First-principles data

CaAg5F8 [I-4] by r²SCAN -> 4d orbital population per Ag atom (occupied states) 9.8, centroid of the occupied Ag 4d PDOS (E_VBM = 0) -1.30 eV, 2p orbital population per F atom (occupied states) 5.7, centroid of the occupied F 2p PDOS (E_VBM = 0) -3.46 eV
SrMgZn11 [C2/m] by r²SCAN -> 3d orbital population per Zn atom (occupied states) 10, Zn 3d-band center vs. E_F (occupied states) -7.63 eV
Ba5As2O2 [Ima2] by r2SCAN+rVV10 -> 5p orbital population per Ba atom (occupied states) 5.9, centroid of the occupied Ba 5p PDOS (E_VBM = 0) -12.81 eV, 4s orbital population per As atom (occupied states) 1.8, centroid of the occupied As 4s PDOS (E_VBM = 0) -8.70 eV, 4p orbital population per As atom (occupied states) 4.8, centroid of the occupied As 4p PDOS (E_VBM = 0) -0.75 eV
K2Cu2GeS4 [P2/c] by r²SCAN -> 4p orbital population per Ge atom (occupied states) 2.2, 3p orbital population per S atom (occupied states) 4.9, centroid of the occupied S 3p PDOS (E_VBM = 0) -3.38 eV
AcMo(PO4)2 [P-3] by r2SCAN+U -> 3p orbital population per P atom (occupied states) 1.0, centroid of the occupied P 3p PDOS (E_VBM = 0) -6.28 eV, 2p orbital population per O atom (occupied states) 4.9, centroid of the occupied O 2p PDOS (E_VBM = 0) -3.98 eV
NaCl3 [Pm-3n] by r²SCAN -> 3p orbital population per Cl atom (occupied states) 5.3, Cl 3p-band center vs. E_F (occupied states) -1.69 eV
Fr2SnAs2S6 [P-3m1] by r2SCAN+rVV10 -> 5s orbital population per Sn atom (occupied states) 1.2, centroid of the occupied Sn 5s PDOS (E_VBM = 0) -8.11 eV, 5p orbital population per Sn atom (occupied states) 2.0, 4s orbital population per As atom (occupied states) 1.7, centroid of the occupied As 4s PDOS (E_VBM = 0) -10.70 eV, 4p orbital population per As atom (occupied states) 2.8
KAgBaCl4 [P21/m] by r2SCAN+rVV10 -> 3p orbital population per K atom (occupied states) 6.0, centroid of the occupied K 3p PDOS (E_VBM = 0) -12.38 eV, 4d orbital population per Ag atom (occupied states) 9.9, centroid of the occupied Ag 4d PDOS (E_VBM = 0) -2.00 eV, 5p orbital population per Ba atom (occupied states) 6.0, centroid of the occupied Ba 5p PDOS (E_VBM = 0) -11.58 eV
Zr2Rh4In3 [C2/m] by r²SCAN -> 4d orbital population per Zr atom (occupied states) 2.9, Zr 4d-band center vs. E_F (occupied states) -2.94 eV, 4d orbital population per Rh atom (occupied states) 8.4, Rh 4d-band center vs. E_F (occupied states) -2.70 eV, 5s orbital population per In atom (occupied states) 1.1, In 5s-band center vs. E_F (occupied states) -6.69 eV
MnTiSb2O8 [Cmmm] by r2SCAN+U -> 5p orbital population per Sb atom (occupied states) 1.0, centroid of the occupied Sb 5p PDOS (E_VBM = 0) -6.55 eV, 2p orbital population per O atom (occupied states) 5.0, centroid of the occupied O 2p PDOS (E_VBM = 0) -4.32 eV
Fe4Ni5Rh4 [I4/m] by r²SCAN -> 3d orbital population per Fe atom (occupied states) 6.5, Fe 3d-band center vs. E_F (occupied states) -3.51 eV, 3d orbital population per Ni atom (occupied states) 8.8, Ni 3d-band center vs. E_F (occupied states) -2.30 eV, 4d orbital population per Rh atom (occupied states) 8.4, Rh 4d-band center vs. E_F (occupied states) -2.83 eV
BaRu(AsO4)2 [P-3] by r²SCAN -> 5p orbital population per Ba atom (occupied states) 6.0, centroid of the occupied Ba 5p PDOS (E_VBM = 0) -11.86 eV, 4d orbital population per Ru atom (occupied states) 5.8, centroid of the occupied Ru 4d PDOS (E_VBM = 0) -3.71 eV, 4s orbital population per As atom (occupied states) 0.5, centroid of the occupied As 4s PDOS (E_VBM = 0) -9.99 eV
C4H8BF4N5 [P-1] by r2SCAN+rVV10 -> 2p orbital population per C atom (occupied states) 2.3, centroid of the occupied C 2p PDOS (E_VBM = 0) -5.36 eV, 1s orbital population per H atom (occupied states) 0.6, centroid of the occupied H 1s PDOS (E_VBM = 0) -6.32 eV, 2p orbital population per B atom (occupied states) 0.8, centroid of the occupied B 2p PDOS (E_VBM = 0) -6.20 eV
C15H8FNO2 [P-1] by r2SCAN+rVV10 -> 2p orbital population per N atom (occupied states) 3.6, centroid of the occupied N 2p PDOS (E_VBM = 0) -6.05 eV, 2p orbital population per F atom (occupied states) 5.3, centroid of the occupied F 2p PDOS (E_VBM = 0) -6.33 eV
La4RhSi [C2/c] by r²SCAN -> 3p orbital population per Si atom (occupied states) 2.9, Si 3p-band center vs. E_F (occupied states) -1.86 eV
CuSn [Cmcm] by r²SCAN -> 3d orbital population per Cu atom (occupied states) 9.7, Cu 3d-band center vs. E_F (occupied states) -3.54 eV, 5s orbital population per Sn atom (occupied states) 1.6, Sn 5s-band center vs. E_F (occupied states) -7.10 eV, 5p orbital population per Sn atom (occupied states) 2.7, Sn 5p-band center vs. E_F (occupied states) -3.61 eV
Cd2As3At [C2/c] by r2SCAN+rVV10 -> 6p orbital population per At atom (occupied states) 5.6, centroid of the occupied At 6p PDOS (E_VBM = 0) -2.31 eV
EuAl3(BO3)4 [C2] by r²SCAN -> 5d orbital population per Eu atom (occupied states) 1.1, centroid of the occupied Eu 5d PDOS (E_VBM = 0) -3.33 eV, 4f orbital population per Eu atom (occupied states) 6.2, centroid of the occupied Eu 4f PDOS (E_VBM = 0) -1.07 eV, 3p orbital population per Al atom (occupied states) 0.7, centroid of the occupied Al 3p PDOS (E_VBM = 0) -4.66 eV
TbAs [Fm-3m] by r²SCAN -> 5d orbital population per Tb atom (occupied states) 2.0, 4s orbital population per As atom (occupied states) 1.5, As 4s-band center vs. E_F (occupied states) -10.31 eV, 4p orbital population per As atom (occupied states) 3.9, As 4p-band center vs. E_F (occupied states) -2.23 eV
Li2CoMn(PO4)2 [P21/m] by r2SCAN+U -> 3d orbital population per Co atom (occupied states) 7.2, centroid of the occupied Co 3d PDOS (E_VBM = 0) -2.90 eV, 3d orbital population per Mn atom (occupied states) 5.2, centroid of the occupied Mn 3d PDOS (E_VBM = 0) -1.99 eV, 3p orbital population per P atom (occupied states) 1.1, centroid of the occupied P 3p PDOS (E_VBM = 0) -6.35 eV
Y11Co4In9 [Cmmm] by r²SCAN -> 5p orbital population per In atom (occupied states) 2.3, In 5p-band center vs. E_F (occupied states) -2.21 eV
Sr3Au6Sn5 [Pmmn] by r²SCAN -> 5d orbital population per Au atom (occupied states) 9.7, Au 5d-band center vs. E_F (occupied states) -4.86 eV, 5s orbital population per Sn atom (occupied states) 1.7, Sn 5s-band center vs. E_F (occupied states) -7.41 eV, 5p orbital population per Sn atom (occupied states) 3.2, Sn 5p-band center vs. E_F (occupied states) -2.91 eV
C12H12CoN10O2 [P2_1/c] by r2SCAN+rVV10 -> 2p orbital population per N atom (occupied states) 3.2, centroid of the occupied N 2p PDOS (E_VBM = 0) -4.78 eV, 1s orbital population per H atom (occupied states) 0.6, centroid of the occupied H 1s PDOS (E_VBM = 0) -6.93 eV
RaFeTeO6 [P312] by r2SCAN+U -> 2p orbital population per O atom (occupied states) 5.0, centroid of the occupied O 2p PDOS (E_VBM = 0) -2.81 eV
ZnIn8Bi2 [Immm] by r²SCAN -> 6s orbital population per Bi atom (occupied states) 1.7, Bi 6s-band center vs. E_F (occupied states) -10.69 eV, 6p orbital population per Bi atom (occupied states) 3.1, Bi 6p-band center vs. E_F (occupied states) -2.69 eV
C26H36N4O8Zn [P-1] by r2SCAN+rVV10 -> 2p orbital population per N atom (occupied states) 3.7, centroid of the occupied N 2p PDOS (E_VBM = 0) -4.11 eV, 1s orbital population per H atom (occupied states) 0.6, centroid of the occupied H 1s PDOS (E_VBM = 0) -5.56 eV, 3d orbital population per Zn atom (occupied states) 10, centroid of the occupied Zn 3d PDOS (E_VBM = 0) -4.02 eV
SrLa3Rh [P6_3/mmc] by r²SCAN -> 5d orbital population per La atom (occupied states) 2.2, La 5d-band center vs. E_F (occupied states) -1.32 eV, 4f orbital population per La atom (occupied states) 0.1, La 4f-band center vs. E_F (occupied states) -1.80 eV, 4d orbital population per Rh atom (occupied states) 8.3, Rh 4d-band center vs. E_F (occupied states) -3.00 eV
La8ScIn2 [Immm] by r²SCAN -> 5s orbital population per In atom (occupied states) 1.2, In 5s-band center vs. E_F (occupied states) -5.43 eV, 5p orbital population per In atom (occupied states) 2.1, In 5p-band center vs. E_F (occupied states) -1.45 eV
Pt12In3Sn [P4/mmm] by r²SCAN -> 5s orbital population per Sn atom (occupied states) 1.4, Sn 5s-band center vs. E_F (occupied states) -7.88 eV, 5p orbital population per Sn atom (occupied states) 2.5, Sn 5p-band center vs. E_F (occupied states) -5.20 eV
InGe6Se8 [R-3] by r2SCAN+rVV10 -> 4p orbital population per Se atom (occupied states) 4.3, Se 4p-band center vs. E_F (occupied states) -2.80 eV
Ba9PdPt3 [P21/m] by r²SCAN -> 5p orbital population per Ba atom (occupied states) 6.0, Ba 5p-band center vs. E_F (occupied states) -14.29 eV, 4d orbital population per Pd atom (occupied states) 9.7, Pd 4d-band center vs. E_F (occupied states) -2.39 eV, 5d orbital population per Pt atom (occupied states) 9.5, Pt 5d-band center vs. E_F (occupied states) -2.98 eV
LaRuGeN [P4/nmm] by r²SCAN -> 4s orbital population per Ge atom (occupied states) 1.2, Ge 4s-band center vs. E_F (occupied states) -9.09 eV, 4p orbital population per Ge atom (occupied states) 2.4, Ge 4p-band center vs. E_F (occupied states) -3.78 eV, 2p orbital population per N atom (occupied states) 4.0, N 2p-band center vs. E_F (occupied states) -3.41 eV